Computed values

crystal	case	method	remark	result
unsupported (101) nanosheet comprising 8 cationic layers of orthorhombic Pca21-HfO2	polar c axis, coverage of 3 NH3 per 36 Å² on each face	r2SCAN on r2SCAN+rVV10 geometries	not checked against measurements; it may have no barrier to the lower form; some molecules are loosely bound and turn easily; sensitive to the arrangement of H; only metastable	vacuum level at the polarization's positive face minus that at its negative face -2.51 eV
unsupported (001) nanosheet comprising 6 cationic layers of orthorhombic Pca21-ZrO2	c as polar axis, positive polar surface functionalized with OH⁻ and negative one with H⁺, areal density 1 per 27 Å² each	PBEsol on r2SCAN+rVV10 geometries	not checked against measurements; sensitive to the arrangement of H	vacuum level at the polarization's positive face minus that at its negative face -0.01 eV
unsupported (111) nanosheet comprising 3 cationic layers of orthorhombic Pca21-Hf0.5Zr0.5O2	polar axis along c, alternating Hf and Zr planes, 1 OH⁻ adsorbed on the positive surface and 1 H⁺ on the negative surface per 45 Å² cell	r2SCAN+rVV10	not checked against measurements; sensitive to the arrangement of H	vacuum level at the polarization's positive face minus that at its negative face 0.42 eV; change in ionisation energy from the bare film (from the bulk band edge, mean of both faces) -0.60 eV